Relaxed structures from a DFT study of Sn on Ga's site at the threading edge (a-type) dislocation in GaN (P63mc)

They can include metastable forms and reference structures, such as a clean host or a free molecule. Learned potentials proposed many of the starting structures, and made any amorphous part.

The defect in the dipole's cell (Ga339N340Sn, charge -1), relaxed in r2SCAN:
680
Lattice="27.1075 0 -0.0001 1.6682 27.6389 -0.0003 0 0 10.3674" pbc="T T T"
Ga 16.183 0.207 0.001
Ga 19.542 0.161 0.002
Ga 22.932 0.292 0.003
Ga 12.76 0.436 0.003
Ga 26.324 0.456 0.002
Ga 2.603 0.615 0.001
Ga 5.982 0.722 0.002
Ga 9.348 0.654 0.002
Ga 17.881 2.901 0
Ga 21.194 2.914 0
Ga 14.55 2.999 0.001
Ga 24.541 3.029 -0.001
Ga 11.144 3.218 0.001
Ga 7.682 3.451 0.001
Ga 18.023 8.399 0
Ga 14.922 8.491 0.003
Ga 11.889 8.678 0.003
Ga 16.545 11.237 0.001
Ga 13.538 11.417 0.001
Ga 9.108 14.601 0
Ga 10.641 17.329 0.002
Ga 4.492 17.375 0
Ga 7.573 17.404 0.001
Ga 2.897 20.102 0
Ga 12.237 20.061 0.002
Ga 6.019 20.168 0.001
Ga 9.143 20.156 0.003
Ga 21.813 22.374 0.04
Ga 25.043 22.625 0.001
Ga 4.391 22.881 -0.001
Ga 7.616 22.917 0.001
Ga 10.835 22.87 0.001
Ga 19.533 25.008 0.01
Ga 23.011 25.173 0.013
Ga 16.024 25.295 0.003
Ga 26.415 25.372 0
Ga 2.663 25.521 0
Ga 12.624 25.517 0.001
Ga 5.99 25.625 0
Ga 9.296 25.628 0.001
N 18.019 8.403 1.949
N 21.151 8.395 1.948
N 14.917 8.502 1.949
N 24.285 8.475 1.946
N 27.386 8.634 1.943
N 11.885 8.699 1.945
N 3.288 8.854 1.93
N 9.046 9.096 1.905
N 6.105 9.221 1.886
N 16.549 11.246 1.94
N 19.6 11.173 1.939
N 22.663 11.216 1.938
N 13.549 11.439 1.942
N 25.7 11.37 1.938
N 1.59 11.584 1.935
N 10.622 11.741 1.93
N 4.531 11.852 1.921
N 7.596 11.918 1.921
N 18.084 13.975 1.928
N 21.116 13.955 1.925
N 24.122 14.108 1.93
N 15.1 14.176 1.937
N 27.109 14.328 1.935
N 12.143 14.444 1.937
N 2.987 14.545 1.933
N 6.043 14.65 1.933
N 9.121 14.618 1.935
N 19.586 16.668 1.902
N 22.568 16.828 1.918
N 16.626 16.889 1.927
N 25.536 17.074 1.931
N 13.673 17.174 1.938
N 1.434 17.265 1.936
N 10.65 17.346 1.941
N 4.491 17.386 1.94
N 7.577 17.414 1.941
N 18.173 19.542 1.892
N 23.891 19.811 1.915
N 15.275 19.897 1.934
N 26.917 19.977 1.936
N 2.897 20.106 1.943
N 12.238 20.073 1.944
N 6.02 20.171 1.946
N 9.144 20.161 1.947
N 21.845 22.491 1.923
N 19.537 0.148 1.972
N 16.182 0.185 1.973
N 22.945 0.283 1.965
N 12.761 0.404 1.969
N 26.33 0.427 1.962
N 2.606 0.585 1.964
N 9.349 0.632 1.971
N 5.985 0.702 1.97
N 17.877 2.887 1.965
N 21.191 2.897 1.964
N 14.549 2.977 1.968
N 24.547 3.01 1.961
N 0.813 3.153 1.962
N 11.145 3.188 1.971
N 4.225 3.329 1.967
N 7.684 3.441 1.982
N 19.546 5.617 1.958
N 16.291 5.658 1.961
N 22.807 5.658 1.957
N 12.998 5.787 1.967
N 26.1 5.774 1.957
N 2.323 5.939 1.96
N 9.601 6.055 1.978
N 5.747 6.213 1.97
N 20.958 19.572 1.978
N 17.331 22.49 1.951
N 25.034 22.609 1.955
N 14.061 22.73 1.954
N 28.268 22.763 1.951
N 4.393 22.871 1.953
N 7.617 22.909 1.955
N 10.837 22.862 1.955
N 19.52 24.992 1.985
N 23.041 25.207 1.971
N 16.021 25.262 1.969
N 26.427 25.348 1.959
N 2.668 25.497 1.958
N 12.623 25.494 1.964
N 5.992 25.606 1.961
N 9.297 25.61 1.963
Ga 19.617 18.465 2.546
Ga 22.476 18.68 2.536
Ga 23.408 21.617 2.542
Ga 16.202 2.041 2.594
Ga 19.532 1.999 2.593
Ga 22.896 2.11 2.593
Ga 12.809 2.247 2.597
Ga 26.265 2.254 2.594
Ga 2.552 2.421 2.595
Ga 9.378 2.485 2.601
Ga 5.969 2.559 2.599
Ga 17.909 4.729 2.593
Ga 21.183 4.739 2.592
Ga 14.619 4.82 2.595
Ga 24.481 4.841 2.592
Ga 0.699 4.982 2.591
Ga 11.251 5.023 2.601
Ga 4.103 5.165 2.595
Ga 7.731 5.295 2.64
Ga 16.434 7.498 2.596
Ga 19.581 7.458 2.593
Ga 22.742 7.498 2.592
Ga 13.323 7.616 2.598
Ga 25.892 7.607 2.592
Ga 1.881 7.753 2.592
Ga 10.29 7.827 2.602
Ga 4.867 7.957 2.59
Ga 18.054 10.239 2.593
Ga 21.144 10.232 2.591
Ga 14.992 10.34 2.595
Ga 24.226 10.313 2.59
Ga 11.985 10.542 2.594
Ga 27.268 10.473 2.59
Ga 3.154 10.685 2.587
Ga 9.063 10.902 2.594
Ga 6.074 10.995 2.588
Ga 19.598 13 2.585
Ga 22.658 13.047 2.584
Ga 16.544 13.075 2.59
Ga 25.676 13.21 2.585
Ga 13.545 13.28 2.591
Ga 1.559 13.423 2.586
Ga 10.587 13.56 2.593
Ga 4.538 13.656 2.59
Ga 7.574 13.715 2.593
Ga 18.063 15.789 2.578
Ga 21.119 15.773 2.572
Ga 24.113 15.946 2.572
Ga 15.075 16.009 2.589
Ga 27.091 16.171 2.583
Ga 12.116 16.276 2.592
Ga 2.989 16.368 2.589
Ga 9.097 16.437 2.594
Ga 6.038 16.466 2.592
Ga 16.635 18.704 2.591
Ga 25.443 18.92 2.576
Ga 13.706 19.012 2.591
Ga 1.381 19.098 2.586
Ga 4.471 19.213 2.591
Ga 7.578 19.241 2.593
Ga 10.668 19.175 2.594
Ga 15.591 21.71 2.587
Ga 26.683 21.799 2.577
Ga 2.798 21.934 2.586
Ga 12.408 21.898 2.589
Ga 6.009 22.001 2.59
Ga 9.211 21.991 2.591
Ga 21.379 24.17 2.579
Ga 17.696 24.301 2.594
Ga 24.772 24.42 2.576
Ga 14.262 24.554 2.59
Ga 28.134 24.585 2.585
Ga 4.349 24.703 2.589
Ga 7.64 24.744 2.591
Ga 10.929 24.695 2.591
Ga 19.531 26.878 2.591
Ga 22.946 27.016 2.589
Ga 16.096 27.103 2.593
Ga 26.338 27.169 2.591
Ga 2.613 27.325 2.592
Ga 12.679 27.334 2.594
Ga 5.981 27.447 2.592
Ga 9.319 27.454 2.594
Ga 7.537 8.401 2.72
Ga 18.577 21.212 2.677
N 24.478 4.86 4.548
N 0.691 5.003 4.549
N 16.438 7.494 4.542
N 19.582 7.458 4.541
N 22.739 7.498 4.539
N 13.335 7.607 4.539
N 25.881 7.602 4.535
N 1.856 7.74 4.529
N 10.311 7.805 4.532
N 4.824 7.929 4.516
N 7.522 8.117 4.523
N 18.049 10.225 4.535
N 21.144 10.219 4.533
N 14.982 10.322 4.536
N 24.231 10.297 4.532
N 11.971 10.52 4.534
N 27.274 10.452 4.53
N 3.159 10.666 4.524
N 9.043 10.852 4.515
N 6.083 10.958 4.502
N 19.591 12.979 4.524
N 22.668 13.022 4.523
N 16.525 13.053 4.528
N 25.694 13.182 4.525
N 13.524 13.256 4.532
N 1.576 13.4 4.527
N 10.566 13.531 4.527
N 4.551 13.634 4.521
N 7.569 13.692 4.52
N 21.12 15.736 4.507
N 18.04 15.76 4.51
N 24.142 15.903 4.511
N 15.059 15.989 4.526
N 27.109 16.145 4.526
N 3.003 16.349 4.528
N 12.1 16.252 4.531
N 9.089 16.419 4.531
N 6.042 16.451 4.529
N 19.566 18.411 4.471
N 22.549 18.591 4.477
N 16.648 18.698 4.516
N 25.458 18.891 4.521
N 13.707 18.992 4.534
N 1.389 19.083 4.532
N 4.476 19.204 4.536
N 7.579 19.232 4.538
N 10.667 19.162 4.538
N 18.741 21.313 4.524
N 23.437 21.589 4.523
N 15.611 21.715 4.545
N 26.68 21.796 4.539
N 2.797 21.937 4.544
N 12.412 21.898 4.547
N 6.011 22.005 4.545
N 9.214 21.993 4.546
N 28.134 24.608 4.549
N 19.535 2.026 4.559
N 16.197 2.069 4.561
N 22.894 2.138 4.554
N 12.804 2.28 4.562
N 26.263 2.285 4.553
N 2.552 2.452 4.558
N 9.373 2.51 4.57
N 5.971 2.581 4.568
N 17.911 4.745 4.553
N 14.62 4.839 4.556
N 21.185 4.756 4.55
N 11.25 5.051 4.564
N 4.097 5.19 4.558
N 7.713 5.309 4.593
N 21.33 24.245 4.559
N 17.686 24.338 4.565
N 24.769 24.45 4.55
N 14.262 24.575 4.557
N 4.352 24.721 4.551
N 10.931 24.711 4.554
N 7.643 24.758 4.552
N 19.523 26.913 4.569
N 16.088 27.142 4.561
N 22.937 27.051 4.559
N 26.337 27.203 4.554
N 2.615 27.356 4.554
N 12.675 27.362 4.561
N 5.984 27.471 4.558
N 9.319 27.476 4.56
Ga 18.235 19.584 5.148
Ga 16.182 0.211 5.185
Ga 19.539 0.17 5.187
Ga 22.938 0.302 5.189
Ga 12.76 0.436 5.186
Ga 26.323 0.454 5.185
Ga 2.602 0.613 5.185
Ga 5.982 0.721 5.185
Ga 9.349 0.652 5.186
Ga 17.88 2.903 5.184
Ga 21.194 2.916 5.184
Ga 14.549 3 5.184
Ga 24.543 3.031 5.183
Ga 0.807 3.18 5.182
Ga 11.143 3.218 5.185
Ga 4.223 3.362 5.181
Ga 7.682 3.451 5.184
Ga 19.55 5.625 5.182
Ga 16.297 5.665 5.182
Ga 22.806 5.668 5.18
Ga 13.005 5.796 5.179
Ga 26.092 5.785 5.177
Ga 2.314 5.95 5.17
Ga 9.597 6.071 5.175
Ga 5.758 6.255 5.165
Ga 18.022 8.397 5.184
Ga 21.153 8.392 5.182
Ga 14.92 8.49 5.186
Ga 24.283 8.469 5.181
Ga 27.378 8.62 5.18
Ga 11.889 8.679 5.187
Ga 3.273 8.833 5.177
Ga 9.005 9.04 5.172
Ga 6.118 9.17 5.159
Ga 16.542 11.232 5.185
Ga 19.599 11.162 5.182
Ga 22.668 11.205 5.181
Ga 13.539 11.42 5.184
Ga 25.707 11.353 5.179
Ga 1.593 11.565 5.178
Ga 10.598 11.711 5.181
Ga 4.542 11.827 5.176
Ga 7.588 11.894 5.178
Ga 21.121 13.939 5.178
Ga 18.077 13.96 5.182
Ga 24.136 14.086 5.177
Ga 15.087 14.159 5.181
Ga 27.119 14.309 5.177
Ga 12.123 14.421 5.183
Ga 2.998 14.527 5.18
Ga 6.044 14.636 5.182
Ga 9.108 14.601 5.183
Ga 19.583 16.644 5.177
Ga 22.588 16.78 5.17
Ga 16.627 16.881 5.174
Ga 25.539 17.055 5.173
Ga 1.438 17.25 5.181
Ga 13.664 17.153 5.182
Ga 10.643 17.33 5.185
Ga 4.492 17.375 5.183
Ga 7.574 17.404 5.185
Ga 23.867 19.778 5.177
Ga 15.299 19.882 5.179
Ga 26.901 19.965 5.18
Ga 2.89 20.101 5.183
Ga 12.248 20.06 5.185
Ga 6.018 20.168 5.185
Ga 9.146 20.155 5.186
Ga 17.38 22.487 5.154
Ga 25.005 22.615 5.178
Ga 14.079 22.732 5.175
Ga 28.247 22.771 5.181
Ga 4.384 22.88 5.183
Ga 7.616 22.916 5.184
Ga 10.843 22.868 5.183
Ga 19.521 25.025 5.196
Ga 23.029 25.221 5.199
Ga 16.028 25.294 5.186
Ga 26.412 25.367 5.184
Ga 2.659 25.518 5.183
Ga 12.627 25.514 5.184
Ga 5.989 25.623 5.184
Ga 9.297 25.626 5.185
Ga 21.009 19.256 5.287
Ga 21.914 22.543 5.285
N 26.329 0.426 7.145
N 2.605 0.585 7.148
N 17.878 2.885 7.149
N 21.191 2.895 7.148
N 24.545 3.008 7.145
N 0.812 3.153 7.145
N 19.546 5.617 7.142
N 16.291 5.658 7.145
N 22.806 5.657 7.141
N 26.099 5.773 7.141
N 2.323 5.939 7.144
N 18.019 8.403 7.133
N 21.151 8.395 7.132
N 14.917 8.502 7.134
N 24.285 8.475 7.13
N 27.386 8.633 7.127
N 11.885 8.699 7.129
N 3.288 8.853 7.113
N 9.046 9.097 7.088
N 6.105 9.221 7.069
N 16.55 11.247 7.125
N 19.6 11.173 7.123
N 22.663 11.216 7.122
N 13.55 11.439 7.125
N 25.7 11.369 7.122
N 1.59 11.584 7.119
N 10.622 11.741 7.114
N 4.531 11.852 7.104
N 7.596 11.918 7.105
N 18.086 13.979 7.114
N 21.116 13.956 7.109
N 24.125 14.105 7.114
N 15.101 14.176 7.119
N 27.11 14.326 7.118
N 12.143 14.445 7.121
N 2.988 14.545 7.117
N 6.043 14.65 7.117
N 9.121 14.618 7.119
N 19.589 16.677 7.094
N 22.577 16.815 7.097
N 16.629 16.886 7.106
N 25.537 17.069 7.112
N 13.675 17.174 7.123
N 1.435 17.265 7.12
N 10.651 17.346 7.125
N 4.491 17.386 7.123
N 7.577 17.414 7.125
N 18.18 19.546 7.062
N 21.003 19.522 7.085
N 23.903 19.803 7.1
N 15.275 19.9 7.12
N 26.922 19.978 7.118
N 2.899 20.106 7.126
N 12.238 20.073 7.127
N 6.021 20.171 7.129
N 9.144 20.161 7.13
N 17.298 22.507 7.112
N 21.835 22.456 7.111
N 25.033 22.609 7.121
N 14.05 22.734 7.131
N 28.267 22.763 7.131
N 4.392 22.871 7.135
N 7.615 22.909 7.137
N 10.833 22.863 7.137
N 26.426 25.345 7.142
N 2.667 25.496 7.141
N 12.621 25.496 7.148
N 5.991 25.606 7.144
N 9.296 25.611 7.147
N 19.536 0.144 7.156
N 16.182 0.184 7.156
N 22.941 0.277 7.15
N 12.76 0.406 7.153
N 9.349 0.632 7.155
N 5.985 0.702 7.154
N 14.549 2.976 7.152
N 11.144 3.189 7.155
N 4.225 3.328 7.151
N 7.684 3.441 7.165
N 12.998 5.787 7.151
N 9.601 6.056 7.161
N 5.747 6.213 7.154
N 19.512 24.987 7.169
N 23.033 25.192 7.157
N 16.017 25.266 7.153
Ga 19.612 18.483 7.748
Ga 16.203 2.041 7.778
Ga 19.533 1.996 7.778
Ga 22.894 2.106 7.779
Ga 12.809 2.248 7.781
Ga 26.264 2.253 7.778
Ga 2.552 2.421 7.779
Ga 9.377 2.485 7.785
Ga 5.969 2.559 7.782
Ga 17.91 4.729 7.778
Ga 21.183 4.737 7.776
Ga 14.619 4.82 7.779
Ga 24.48 4.84 7.776
Ga 0.699 4.981 7.775
Ga 11.251 5.024 7.785
Ga 4.102 5.165 7.779
Ga 7.731 5.295 7.824
Ga 16.434 7.498 7.78
Ga 19.581 7.458 7.777
Ga 22.741 7.497 7.776
Ga 13.324 7.616 7.782
Ga 25.892 7.606 7.776
Ga 1.881 7.753 7.776
Ga 10.29 7.828 7.785
Ga 4.867 7.957 7.774
Ga 18.055 10.239 7.777
Ga 21.143 10.232 7.775
Ga 14.992 10.341 7.779
Ga 24.225 10.313 7.775
Ga 11.986 10.543 7.777
Ga 27.269 10.472 7.774
Ga 3.154 10.684 7.77
Ga 9.064 10.902 7.778
Ga 6.074 10.995 7.771
Ga 19.598 13 7.771
Ga 22.658 13.047 7.77
Ga 16.545 13.077 7.775
Ga 25.678 13.208 7.771
Ga 13.546 13.28 7.774
Ga 1.56 13.422 7.77
Ga 10.587 13.56 7.777
Ga 4.538 13.656 7.774
Ga 7.574 13.715 7.776
Ga 18.066 15.794 7.773
Ga 21.121 15.773 7.763
Ga 24.119 15.94 7.77
Ga 15.077 16.008 7.771
Ga 27.093 16.168 7.768
Ga 12.116 16.276 7.776
Ga 2.99 16.368 7.774
Ga 9.098 16.437 7.778
Ga 6.039 16.466 7.776
Ga 16.634 18.699 7.758
Ga 22.517 18.659 7.758
Ga 25.458 18.913 7.762
Ga 13.704 19.012 7.775
Ga 1.385 19.098 7.771
Ga 4.472 19.214 7.774
Ga 7.578 19.241 7.776
Ga 10.668 19.175 7.777
Ga 23.442 21.601 7.756
Ga 15.565 21.717 7.772
Ga 26.685 21.8 7.764
Ga 2.798 21.934 7.769
Ga 12.4 21.899 7.772
Ga 6.009 22.001 7.773
Ga 9.209 21.991 7.774
Ga 21.36 24.159 7.785
Ga 17.684 24.304 7.782
Ga 24.776 24.416 7.768
Ga 14.257 24.556 7.774
Ga 28.135 24.585 7.77
Ga 4.349 24.703 7.772
Ga 7.64 24.744 7.774
Ga 10.928 24.696 7.774
Ga 19.53 26.876 7.778
Ga 22.942 27.006 7.783
Ga 16.094 27.106 7.777
Ga 26.337 27.167 7.776
Ga 2.613 27.325 7.775
Ga 12.678 27.335 7.777
Ga 5.981 27.447 7.776
Ga 9.318 27.455 7.777
Ga 7.537 8.402 7.904
Ga 18.465 21.214 7.865
N 19.535 2.021 9.743
N 16.198 2.067 9.745
N 22.892 2.132 9.739
N 12.804 2.281 9.746
N 26.264 2.287 9.737
N 2.553 2.453 9.742
N 17.912 4.743 9.736
N 14.621 4.839 9.739
N 21.184 4.754 9.734
N 24.476 4.859 9.732
N 0.691 5.003 9.733
N 11.25 5.051 9.748
N 4.096 5.191 9.742
N 16.439 7.495 9.725
N 19.583 7.458 9.725
N 22.739 7.498 9.723
N 13.336 7.607 9.723
N 25.88 7.603 9.719
N 1.855 7.74 9.712
N 10.311 7.804 9.716
N 4.824 7.929 9.7
N 7.522 8.116 9.706
N 18.05 10.228 9.719
N 21.144 10.222 9.717
N 14.984 10.324 9.72
N 24.229 10.3 9.716
N 11.971 10.519 9.718
N 27.272 10.454 9.714
N 3.158 10.665 9.708
N 9.043 10.852 9.699
N 6.083 10.958 9.686
N 19.594 12.986 9.709
N 22.664 13.029 9.707
N 16.533 13.061 9.713
N 25.689 13.187 9.711
N 13.523 13.252 9.715
N 1.575 13.398 9.711
N 10.565 13.53 9.71
N 4.55 13.633 9.704
N 7.569 13.691 9.704
N 18.062 15.787 9.702
N 21.122 15.755 9.691
N 24.124 15.919 9.705
N 15.052 15.977 9.709
N 27.11 16.141 9.71
N 12.097 16.25 9.715
N 3.003 16.348 9.712
N 6.042 16.45 9.713
N 9.088 16.418 9.714
N 19.582 18.484 9.664
N 22.54 18.629 9.679
N 16.593 18.666 9.686
N 25.489 18.88 9.702
N 13.688 18.989 9.716
N 1.401 19.08 9.716
N 4.48 19.203 9.719
N 7.578 19.231 9.721
N 10.66 19.161 9.721
N 18.582 21.264 9.697
N 23.574 21.608 9.7
N 15.569 21.717 9.731
N 26.721 21.801 9.722
N 2.812 21.938 9.726
N 12.397 21.899 9.73
N 6.015 22.005 9.728
N 9.21 21.993 9.73
N 21.328 24.203 9.745
N 24.783 24.459 9.736
N 14.256 24.577 9.741
N 28.14 24.612 9.733
N 4.354 24.723 9.734
N 10.929 24.713 9.738
N 7.643 24.759 9.736
N 22.934 27.029 9.747
N 16.087 27.142 9.745
N 26.34 27.207 9.737
N 2.617 27.359 9.738
N 12.674 27.364 9.744
N 5.985 27.472 9.741
N 9.318 27.477 9.743
N 9.373 2.511 9.753
N 5.971 2.582 9.752
N 7.713 5.31 9.777
N 17.676 24.33 9.751
N 19.523 26.905 9.754
Ga 5.758 6.256 10.349
Ga 6.118 9.17 10.342
Ga 18.145 19.534 10.344
Ga 23.913 19.786 10.344
Sn 20.959 19.952 10.316
Ga 0.807 3.181 10.366
Ga 4.223 3.363 10.365
Ga 19.55 5.625 10.366
Ga 16.298 5.665 10.366
Ga 22.806 5.668 10.364
Ga 13.005 5.796 10.363
Ga 26.091 5.785 10.36
Ga 2.314 5.951 10.354
Ga 9.597 6.071 10.358
Ga 21.152 8.394 10.366
Ga 24.282 8.471 10.364
Ga 27.377 8.621 10.364
Ga 3.272 8.833 10.361
Ga 9.005 9.039 10.356
Ga 19.6 11.168 10.366
Ga 22.667 11.21 10.364
Ga 25.704 11.357 10.363
Ga 1.593 11.564 10.362
Ga 10.598 11.711 10.364
Ga 4.542 11.827 10.36
Ga 7.588 11.893 10.362
Ga 18.086 13.978 10.363
Ga 21.12 13.957 10.36
Ga 24.128 14.101 10.36
Ga 15.084 14.153 10.366
Ga 27.118 14.307 10.361
Ga 12.123 14.42 10.366
Ga 2.998 14.526 10.364
Ga 6.043 14.635 10.365
Ga 19.614 16.715 10.353
Ga 22.562 16.844 10.355
Ga 16.617 16.862 10.362
Ga 13.662 17.15 10.364
Ga 25.539 17.051 10.357
Ga 1.438 17.249 10.364
Ga 15.272 19.881 10.361
Ga 26.918 19.97 10.363
Ga 17.325 22.491 10.361
Ga 14.056 22.737 10.365
Ga 28.267 22.775 10.365
